| compound | symmetry | system | method | remark | result |
|---|---|---|---|---|---|
| H-terminated Si(110) (apart from the reaction site) | - | band of the rock of SiH3 bonded to Si (mixed with the motion of the slab's own bonds; 2 modes per cell) at the reacting site after the step SiH3Cl(g) → SiH3* + Cl* (at two bonded surface atoms (bare Si and bare Si)), 1.3 nm² cell | r2SCAN+rVV10 | the product may have lower forms | intensity-weighted average harmonic wavenumber 534 cm-1 |
| lanthanum disilicide | I41/amd | Si on the La site | RPBE + dilute-defect thermodynamics | not checked against measurements | effective defect formation energy E_f,eff from the local Arrhenius slope of concentration at 300 °C, stoichiometric compound 1.29 eV; Arrhenius formation energy at 300 °C in La-rich material (0.2 at.% excess La) 3.45 eV; Arrhenius formation energy at 300 °C in Si-rich material (0.2 at.% excess Si) 0.14 eV |
| solid Cu(C7H12NS2)2 (C7H12NS2 has SMILES S=C([S-])N1CCCCCC1) | - | molecular crystal, space group P21/c, 2 formula units per primitive cell | PBE0-D4//rev-vdW-DF2 | the same calculation in rev-vdW-DF2 missed its lab check on differences between like compounds | static sublimation energy without vibrational contributions 169.9 kJ/mol; molar enthalpy of sublimation at T = 298 K, taken as the electronic sublimation energy minus 2RT 165.0 kJ/mol; ΔE_disp (D4 part of the static sublimation energy) 183.2 kJ/mol |
| an isolated pair of neutral Ca and Tl atoms | - | lowest electronic state found, the interaction energy over the bare nuclei's repulsion | scalar-relativistic r2SCAN | not checked against measurements; lacks spin-orbit coupling, which matters here | V(r)/[Z₁Z₂e²/(4πε₀r)] at a separation of 1 Å 0.00780; V(r)/[Z₁Z₂e²/(4πε₀r)] at a separation of 1.1 Å 0.00573; V(r)/[Z₁Z₂e²/(4πε₀r)] at a separation of 1.2 Å 0.00425; V(r)/[Z₁Z₂e²/(4πε₀r)] at a separation of 1.3 Å 0.00317; V(r)/[Z₁Z₂e²/(4πε₀r)] at a separation of 1.4 Å 0.00237; V(r)/[Z₁Z₂e²/(4πε₀r)] at a separation of 1.5 Å 0.00177 |
| amorphous SiCN:H dielectric whose H atomic fraction is 39% (represented by Si36N22C28H54) | - | reaction Si-H + H2O → Si-OH + H2 of one molecule with one Si-H bond, at one 1.48 Å bond picked for a low product, with the attacked Si bonded to 2 H, 1 N and 1 C, and the leaving H to 1 Si, with the molecule beside it, before it reacts | r2SCAN+rVV10 | the glass is a bond-switching model | QTAIM charge of the attacked Si center 2.80 e; AIM charge on the departing hydrogen atom -0.66 e; Bader effective charge of the O atom originating from the molecule -1.24 e; Bader charge on the transferred H atom 0.62 e |
| bare ruthenium(0001) | - | reaction HfCp(NMe2)3 → C11H22HfN3* + H* (by C-H scission; HfCp(NMe2)3 = (cyclopentadienyl)tris(dimethylamido)hafnium) at a full inhibitor layer of butanethiol (bound by BuSH → C4H9S* + ½ H2; 5.7 per nm²), less one molecule per cell,, 1.57 nm² cell | optB88-vdW//r2SCAN+rVV10 | not checked against measurements; a higher saddle may lie on the way; an unconfirmed saddle | apparent activation energy relative to the separated reactants 1.59 eV; reaction barrier from the adsorbed state 2.51 eV; TS energy on the inhibited surface relative to that on the uninhibited surface, each at its best site 3.76 eV |
| fluorine at the coincidence interface joining Rh(111) to a graphene bilayer | - | most stable interstitial site, one solute atom per 0.81 nm², matched at 13:16 surface cells, rotated by 13.9°, graphene strained by -1.6% and -1.6% | r2SCAN+rVV10 | not checked against measurements; an idealized interface, with no sites tried inside the graphene | solute segregation energy, referenced to a substitutional site in bulk Rh (negative values favour segregation) -3.22 eV |
| ring-to-chain isomerization of adsorbed C6 on Mo(321) | - | chain-C6: a chain of bare carbon atoms, ring-C6: a ring of bare carbon atoms | harmonic transition-state theory on RPBE//rev-vdW-DF2 | - | log10 of the forward rate coefficient in s⁻¹ at 200 °C 8.8; log10 of the forward rate coefficient in s⁻¹ at 300 °C 9.5; log10 of the forward rate coefficient in s⁻¹ at 400 °C 10.1; log10 k_r (s⁻¹) for the reverse reaction at 300 °C -4.7 |
| bare Ir(111) | - | surface Ir atom (bonded to 9 Ir, and to C of the adsorbate; 0.1 Å above the adsorbate-free surface's top heavy atom; one of 2 alike) beside intact adsorbed C2H4, coverage 0.98 per nm² | r2SCAN on r2SCAN+rVV10 geometries | - | initial-state Bader charge of Ir (no core hole) 0.05 e; final-state partial charge on Ir from Bader analysis, including the charge of the core hole -0.12 e |
| Ce-doped m-Hf0.5Zr0.5O2 (P21/c), 6.25 cat% Ce | - | clamped to the polar phase's (001) plane at -1% biaxial strain, in its own lowest orientation, one quasi-random Hf15Zr15Ce2O64 cell | GGA-PBEsol | not checked against measurements | direction-averaged clamped-strain static permittivity 19.8; out-of-plane static permittivity at fixed strain, long axis along the film normal and twofold axis in plane 16.8; direction-averaged optical permittivity 5.30; lowest principal clamped static permittivity ε^S 16.5; intermediate principal static dielectric constant at constant strain 20.8; largest principal static dielectric constant at fixed strain 22.0 |
| bare NiSi(010), in the setting Pnma, whose b is the shortest axis | - | reaction SiMe3(NMe2) → SiMe3* + NMe2* (SiMe3(NMe2) = (dimethylamino)trimethylsilane), 1.13 nm² cell | RPBE//r2SCAN+rVV10 | not checked against measurements; the slab has a lower form | adsorbed-product state energy with respect to the isolated reactants 0.53 eV |
| In3AlAs4 | P-43m | interstitial Ta, an ordered alloy | HSE06 | a lower state may be missing; spin-orbit coupling matters here, and is left out; less sure for a partly filled d or f shell; a charge may not be stable; an unsure finite-size correction; this method missed its lab check | (4+/5+) thermodynamic transition level above the valence band edge 0.06 eV; (4+/5+) thermodynamic transition level below the conduction band edge 0.98 eV |
| monoclinic hafnium oxide | - | interstitial H, charge +1, C1 symmetry, local vibrational mode: the 2nd highest of 2, a bend or wag of H across its bond to O | RPBE at r2SCAN's lattice | - | vibrational frequency in the harmonic approximation 919 cm-1 |
| isolated Zn⁰–Rh⁰ atom pair | - | lowest electronic state found, relative to the separate atoms | scalar-relativistic ωB97M-V | not checked against measurements | interatomic potential at 0.7 Å 600.5 eV; interatomic potential at 0.8 Å 356.3 eV; interatomic potential at 0.9 Å 220.4 eV; interatomic potential at 1 Å 138.6 eV; interatomic potential at 1.1 Å 87.64 eV; interatomic potential at 1.2 Å 55.77 eV |
| InGaZnO4 (amorphous) | - | Zn atom (bonded to 4 O; 3.81 Å from the defect) at interstitial H (charge -1; as a hydroxyl; nearest metals Zn at 2.2 Å, Zn at 2.3 Å, Ga at 2.4 Å, In at 2.7 Å and In at 3.0 Å) | HSE06 on r2SCAN geometries | such values missed their lab check; a learned potential made the glass; it may ionize in a larger cell; metals trap two of the electrons, and in HSE06 such forms are almost never as stable as charge +1; includes a lasting rearrangement of the glass | nuclear quadrupole coupling constant C_Q of ⁶⁷Zn -21.1 MHz |
| non-crystalline In-Zn oxide of metal composition In:Zn = 1:1 | - | O atom (bonded to 1 In and 2 Zn at 1.93 to 2.04 Å), defect-free, quenched sample 4 | r²SCAN | such values missed their lab check; a learned potential made the glass | ¹⁷O quadrupole coupling constant (C_Q) 3.93 MHz; EFG tensor asymmetry 0.21 |
| gas-phase dissociative ionization e⁻ + NiCl2(NHMe2) → NiCl2 + HNMe2⁺ + 2 e⁻ | - | - | PBE0-D3(BJ)//ωB97X-D3(BJ) | not checked against measurements | thermochemical threshold E_th(0 K) 9.46 eV |
| reaction Al(N(CH3)2)2(CH3)* → Al(N(CH3)2)(CH3)* + N(CH3)2* on Al-terminated Al3Ti(110) | - | - | optB88-vdW//rev-vdW-DF2 | this method puts whole depositions too far uphill | reaction energy with each species adsorbed separately 0.02 eV |
| clean (111) surface of copper | - | O atom (in O3Ru; bonded to Ru, and to 3 Cu of the surface; one of 2 alike) of the adsorbed product of the step RuO4 → RuO3* + O*, coverage 1.14 per nm² | r2SCAN on r2SCAN+rVV10 geometries | the product may have lower forms | initial-state Bader charge of O (no core hole) -0.96 e; final-state partial charge on O from Bader analysis, including the charge of the core hole -0.70 e; increase in the adsorbate's Bader electron population with the core hole (an overestimate of the charge transfer) 0.83 |
| a-InGaZnO (In:Ga:Zn = 4:2:3) | - | In atom (bonded to 5 O; 3.64 Å from the defect) at interstitial H (charge -1; as H on metal; nearest metals In at 1.8 Å, Ga at 2.3 Å, Ga at 2.7 Å, Zn at 2.8 Å and Zn at 3.0 Å) | LAK on r2SCAN geometries | such values missed their lab check, which had only other elements; a learned potential made the glass; usually not the lowest form at this charge | indium-115 quadrupolar coupling C_Q 345 MHz |
| Si2N2O | Cmc21 | Al on Si's site next to a vacancy of O, charge 0, spin 1/2, about C1 symmetry, nucleus: N with 3 Si at 1.71 to 1.74 Å, 1.71 Å from the atom with the most spin, the 2nd highest in isotropic coupling's size of 3 such | DD-PBE0 on HSE06 geometries | this charge is never the stable one | isotropic part of the nitrogen-14 hyperfine tensor 18.8 MHz; b(¹⁴N) in A∥ = a + 2b 3.90 MHz; ¹⁴N quadrupole coupling constant e²qQ/h -2.02 MHz; net unpaired spin inside the atomic Voronoi polyhedron 0.074 electrons |
| the aqueous oxidation of the Ge-H bond of GeH(SiH3)F-H (a cluster model of SiGe) by HO2⁻ | - | 3 further explicit waters, etchant at 1 mol/L, multistep oxidation | DLPNO-CCSD(T)/CBS//B3LYP-D4 plus ωB97M-V/SMD solvation | this method missed its lab check; the change with temperature is unreliable; ωB97M-V's barriers for Ge and SiGe are far above those from measured etch rates | log10 of the pseudo-first-order Eyring rate constant per bond in s⁻¹ at 80 °C and 1 mol/L etchant -2.3 |
| non-crystalline In-Zn oxide of metal composition In:Zn = 5:1 | - | O atom (bonded to 3 In and 1 Zn; to 2 In and 2 Zn without the defect; 2.89 Å from the defect) at an O vacancy holding two H (charge +2; as one H on metal and a hydroxyl; the missing O was bonded to 4 In and 1 Zn; nearest metals Zn at 2.0 Å, In at 2.3 Å, In at 2.6 Å, In at 2.7 Å and In at 2.8 Å) | r²SCAN | not checked against measurements; a learned potential made the glass; without the cell's charged background, about 0.2 eV higher per unit of positive charge; with the core hole its sign may differ | initial-state oxygen 1s core-electron binding energy minus its mean value in the film without defects 0.01 eV; change in the atom's initial-state O 1s binding energy on introducing the defect 0.13 eV |
| surface reaction SiCl2CH3(a) → CH3(a) + SiCl2(a) over Si-terminated PtSi(011) (axes b < a < c) | - | - | rev-vdW-DF2 | - | C–Si distance in the transition state, breaking bond 2.12 Å; ν_imag of the transition state (magnitude, slab frozen) 187 cm-1; transition-state net Bader charge of the adsorbate -0.02 e; E_ZPE(TS) − E_ZPE(IS) -0.05 eV |